Zr15VO32 [P1]
functional: derived from displacements and Berry phases for the dielectric response (r2SCAN+U)
lowest polar vibration: 171 cm⁻¹